Calculated properties

rhombohedral Sr2Ag12In5 in R-3m, no. 166 by r2SCAN -> ε′(633 nm) -19, imaginary dielectric function ε2(633 nm) 12
tetragonal SrPd3P in P4/nmm, no. 129 by r2SCAN -> ε′(633 nm) 2.0, imaginary dielectric function ε2(633 nm) 18
CaNi2Zn3 in P6/mmm by r2SCAN -> ε′(633 nm) -5.7, imaginary dielectric function ε2(633 nm) 13
orthorhombic TiRhPdAu in Pmmm, no. 47 by r2SCAN -> ε′(633 nm) 9.1, imaginary dielectric function ε2(633 nm) 52
orthorhombic Hf3CTe in Cmcm, no. 63 by r2SCAN -> ε′(633 nm) 0.40, imaginary dielectric function ε2(633 nm) 17
tetragonal Ni3Pt4Sb in I4/mmm, no. 139 by r2SCAN -> ε′(633 nm) -5.7, imaginary dielectric function ε2(633 nm) 27
orthorhombic YFe5B2 in Immm, no. 71 by r2SCAN -> ε′(633 nm) -0.59, imaginary dielectric function ε2(633 nm) 23
Ti2Ni2In in P42/mnm by r2SCAN -> ε′(633 nm) -4.1, imaginary dielectric function ε2(633 nm) 29
orthorhombic La2PtGa5 in Cmcm, no. 63 by r2SCAN -> ε′(633 nm) 1.4, imaginary dielectric function ε2(633 nm) 29
orthorhombic Hf4ZnC2 in Cmcm, no. 63 by r2SCAN -> ε′(633 nm) 1.9, imaginary dielectric function ε2(633 nm) 12
orthorhombic LaCu2Ga5 in Immm, no. 71 by r2SCAN -> ε′(633 nm) -7.3, imaginary dielectric function ε2(633 nm) 35
monoclinic BaNiGe in C2/m, no. 12 by r2SCAN -> ε′(633 nm) 0.22, imaginary dielectric function ε2(633 nm) 11
hexagonal NiSn in P6/mmm, no. 191 by r2SCAN -> ε′(633 nm) -3.4, imaginary dielectric function ε2(633 nm) 13
monoclinic NiTi2S4 in Cm, no. 8 by r2SCAN -> ε′(633 nm) 7.1, imaginary dielectric function ε2(633 nm) 13
orthorhombic IrZn2 in Cmcm, no. 63 by r2SCAN -> ε′(633 nm) 0.77, imaginary dielectric function ε2(633 nm) 21
hexagonal Zr5Pb3Sb in P6_3/mcm, no. 193 by r2SCAN -> ε′(633 nm) 1.9, imaginary dielectric function ε2(633 nm) 18